crystal, case, functional, remark, result
bare Nb(110) substrate, "ordered monolayer of the phosphonic acid C6H7O3P (R-PO(OH)2 → RPO3H* + ½ H2, R = phenyl)", BEEF-vdW on rev-vdW-DF2 geometries, "not checked against measurements; a small difference, which magnifies errors; at one density or more, a packing that reacted further is lower, so the layer may not last", differential reaction energy per molecule from 4.34 to 5.21 molecules/nm² (negative = favorable) 2.0 eV
bare NiAl(110), "ordered monolayer of the sulfonic acid C12H26O3S (R-SO3H → RSO3* + ½ H2, R = dodecyl)", optB88-vdW on rev-vdW-DF2 geometries, "not checked against measurements; a small difference, which magnifies errors", differential reaction energy per molecule from 3.46 to 4.33 molecules/nm² (negative = favorable) -3.5 eV
pristine (110) surface of rutile TiO2, "ordered monolayer of the thiol C12H10S (R-SH → RS* + H*, R = biphenyl-4-yl, H* on a surface anion)", optB88-vdW on rev-vdW-DF2 geometries, "not checked against measurements; sensitive to the slab's thickness; a small difference, which magnifies errors; at one density or more, not every molecule is bonded to the surface; at one density or more, protons moved, so the layer isn't quite the equation's product", differential reaction energy per molecule from 3.49 to 5.23 molecules/nm² (negative = favorable) -0.9 eV
clean (110) facet of RuO2, "ordered monolayer of the carboxylic acid C13H26O2 (R-COOH → RCOO* + H*, R = dodecyl, H* on a surface anion)", r²SCAN+rVV10 on rev-vdW-DF2 geometries, "not checked against measurements; r2SCAN+rVV10's magnetism here may be an artefact; a small difference, which magnifies errors; at one density or more, without spin, though the layer may be magnetic", differential reaction energy per molecule from 2.55 to 3.40 molecules/nm² (negative = favorable) -2.4 eV
bare Ir(111) substrate, "ordered monolayer of the amine C10H6F17N (R-NH2 → RNH2*, R = 1H,1H,2H,2H-perfluorodecyl)", optB88-vdW on rev-vdW-DF2 geometries, "not checked against measurements; a thicker slab probably binds a little more strongly; a small difference, which magnifies errors", differential reaction energy per molecule from 2.24 to 2.62 molecules/nm² (negative = favorable) -2.5 eV; differential reaction energy per molecule from 2.62 to 3.14 molecules/nm² (negative = favorable) -1.8 eV
clean (110) facet of RuAl, "ordered monolayer of the carboxylic acid C13H23F3O2 (R-COOH → RCOO* + ½ H2, R = 12,12,12-trifluorododecyl)", r²SCAN+rVV10 on rev-vdW-DF2 geometries, "not checked against measurements; r2SCAN+rVV10's magnetism here may be an artefact; a small difference, which magnifies errors", differential reaction energy per molecule from 3.19 to 3.99 molecules/nm² (negative = favorable) -2.4 eV
bare Al(111) substrate, "ordered monolayer of the alkyne C14H26 (R-C≡CH → RCC* + ½ H2, R = dodecyl)", optB88-vdW on rev-vdW-DF2 geometries, "not checked against measurements; a thicker slab binds a little more weakly; a small difference, which magnifies errors", differential reaction energy per molecule from 3.63 to 4.15 molecules/nm² (negative = favorable) -1.9 eV; differential reaction energy per molecule from 4.15 to 4.84 molecules/nm² (negative = favorable) -1.8 eV
bare Co(0001), "ordered monolayer of the alkyne C12H5F17 (R-C≡CH → RCC* + ½ H2, R = 1H,1H,2H,2H-perfluorodecyl)", BEEF-vdW on rev-vdW-DF2 geometries, "not checked against measurements; a small difference, which magnifies errors", differential reaction energy per molecule from 2.72 to 3.17 molecules/nm² (negative = favorable) -1.6 eV; differential reaction energy per molecule from 3.17 to 3.81 molecules/nm² (negative = favorable) -2.0 eV
"bare CoSi2(111), ending in a Si-Co-Si trilayer", "ordered monolayer of the amine C12H27N (R-NH2 → RNH2*, R = dodecyl)", r²SCAN+rVV10 on rev-vdW-DF2 geometries, "not checked against measurements; a small difference, which magnifies errors; at one density or more, not every molecule is bonded to the surface", differential reaction energy per molecule from 3.28 to 4.10 molecules/nm² (negative = favorable) -1.3 eV; differential reaction energy per molecule from 4.10 to 5.47 molecules/nm² (negative = favorable) 0.5 eV
bare α-Al2O3(0001), "ordered monolayer of the carboxylic acid C7H5F9O2 (R-COOH → RCOO* + H*, R = 1H,1H,2H,2H-perfluorohexyl, H* on a surface anion)", optB88-vdW on rev-vdW-DF2 geometries, "not checked against measurements; a small difference, which magnifies errors; at one density or more, includes a rearrangement of the surface; at one density or more, a surface atom has sunk, which raises the work function, and another form may be as low", differential reaction energy per molecule from 2.04 to 2.56 molecules/nm² (negative = favorable) -2.3 eV
pristine (110) surface of rutile GeO2, "ordered monolayer of the phosphonic acid C12H27O3P (R-PO(OH)2 → RPO3H* + H*, R = dodecyl, H* on a surface anion)", BEEF-vdW on rev-vdW-DF2 geometries, "not checked against measurements; sensitive to the slab's thickness; a small difference, which magnifies errors", differential reaction energy per molecule from 2.80 to 3.74 molecules/nm² (negative = favorable) -1.1 eV
bare Rh(111) substrate, "ordered monolayer of the carboxylic acid C12H24O3 (R-COOH → RCOO* + ½ H2, R = 11-hydroxyundecyl)", BEEF-vdW on rev-vdW-DF2 geometries, "not checked against measurements; a small difference, which magnifies errors", differential reaction energy per molecule from 4.02 to 4.60 molecules/nm² (negative = favorable) -0.6 eV; differential reaction energy per molecule from 4.60 to 5.36 molecules/nm² (negative = favorable) -1.5 eV
clean (10-10) facet of AlN, "ordered monolayer of the carboxylic acid C19H38O2 (R-COOH → RCOO* + H*, R = octadecyl, H* on a surface anion)", BEEF-vdW on rev-vdW-DF2 geometries, "not checked against measurements; a small difference, which magnifies errors", differential reaction energy per molecule from 2.59 to 3.24 molecules/nm² (negative = favorable) -5.8 eV; differential reaction energy per molecule from 3.24 to 4.32 molecules/nm² (negative = favorable) -3.6 eV
bare Ru(0001), "ordered monolayer of the amine C18H39N (R-NH2 → RNH2*, R = octadecyl)", rev-vdW-DF2, "not checked against measurements; a small difference, which magnifies errors", differential reaction energy per molecule from 3.97 to 4.54 molecules/nm² (negative = favorable) -1.5 eV; differential reaction energy per molecule from 4.54 to 5.29 molecules/nm² (negative = favorable) -1.9 eV
clean (100) facet of MgO, "ordered monolayer of the phosphonic acid C10H6F17O3P (R-PO(OH)2 → RPO3H* + H*, R = 1H,1H,2H,2H-perfluorodecyl, H* on a surface anion)", optB88-vdW on rev-vdW-DF2 geometries, "not checked against measurements; a small difference, which magnifies errors; at one density or more, protons moved, so the layer isn't quite the equation's product; at one density or more, the molecules pull a cation off the surface, and may etch it", differential reaction energy per molecule from 3.25 to 3.79 molecules/nm² (negative = favorable) -5.7 eV
bare Re(0001), "ordered monolayer of the phosphonic acid C4H11O3P (R-PO(OH)2 → RPO3H* + ½ H2, R = butyl)", BEEF-vdW on rev-vdW-DF2 geometries, "not checked against measurements; a small difference, which magnifies errors", differential reaction energy per molecule from 3.81 to 4.36 molecules/nm² (negative = favorable) -1.5 eV; differential reaction energy per molecule from 4.36 to 5.08 molecules/nm² (negative = favorable) -1.6 eV
"bare tetragonal SrTiO3(001), TiO2-ended", "ordered monolayer of the thiol C8H18S (R-SH → RS* + H*, R = octyl, H* on a surface anion)", r²SCAN+rVV10 on rev-vdW-DF2 geometries, "not checked against measurements; a small difference, which magnifies errors; at one density or more, protons moved, so the layer isn't quite the equation's product", differential reaction energy per molecule from 3.30 to 4.95 molecules/nm² (negative = favorable) -1.8 eV
β-Si3N4(0001) with 6.0 OH and 6.0 NH per nm², "ordered monolayer of the silanetriol C11H24O3Si (O-H* + R-Si(OH)3 → O-Si(OH)2R* + H2O, R = undec-10-enyl)", r²SCAN+rVV10 on rev-vdW-DF2 geometries, "not checked against measurements; the silanes aren't cross-linked; the uncoated surface has a lower, rebuilt form; a small difference, which magnifies errors", differential reaction energy per molecule from 2.00 to 4.00 molecules/nm² (negative = favorable) -0.7 eV
bare Ni(111) substrate, "ordered monolayer of the carboxylic acid C12H24O3 (R-COOH → RCOO* + ½ H2, R = 11-hydroxyundecyl)", BEEF-vdW on rev-vdW-DF2 geometries, "not checked against measurements; a small difference, which magnifies errors", differential reaction energy per molecule from 3.85 to 4.81 molecules/nm² (negative = favorable) -0.8 eV; differential reaction energy per molecule from 4.81 to 5.50 molecules/nm² (negative = favorable) -0.2 eV
bare Ta(110) substrate, "ordered monolayer of the carboxylic acid C8H8O2 (R-COOH → RCOO* + ½ H2, R = benzyl)", BEEF-vdW on rev-vdW-DF2 geometries, "not checked against measurements; a small difference, which magnifies errors; at one density or more, a carboxylate has bent over, and binds through its carbon too", differential reaction energy per molecule from 3.72 to 4.35 molecules/nm² (negative = favorable) -1.1 eV; differential reaction energy per molecule from 4.35 to 5.21 molecules/nm² (negative = favorable) 0.6 eV
α-quartz SiO2(0001) with 9.7 geminal silanols per nm², "ordered monolayer of the aminosilane C11H19NSi (O-H* + R-SiMe2(NMe2) → O-SiMe2R* + HNMe2, R = benzyl)", BEEF-vdW on rev-vdW-DF2 geometries, "not checked against measurements; a small difference, which magnifies errors", differential reaction energy per molecule from 1.95 to 2.44 molecules/nm² (negative = favorable) -0.6 eV; differential reaction energy per molecule from 2.44 to 3.25 molecules/nm² (negative = favorable) 1.8 eV
bare monoclinic ZrO2(001), "ordered monolayer of the carboxylic acid C9H18O2 (R-COOH → RCOO* + H*, R = octyl, H* on a surface anion)", optB88-vdW on rev-vdW-DF2 geometries, "not checked against measurements; the surface may rebuild to a lower form; a small difference, which magnifies errors; at one density or more, includes a rearrangement of the surface", differential reaction energy per molecule from 2.48 to 3.73 molecules/nm² (negative = favorable) -3.1 eV